Simulation summary

Compound, Space group, Theory, Remark, Result
Sr2CaZn9, "C2/m, no. 12", SevenNet-l3i5 (machine-learned potential), -, min. optical phonon freq. at Γ (imag. as negative) 43.42 cm-1
ordered In0.2Ga0.8P0.8Sb0.2, "Imm2, no. 44", PET-OMat-S+D3(BJ) (machine-learned potential), without LO-TO splitting, maximum zone-center phonon frequency (no LO-TO splitting) 378 cm-1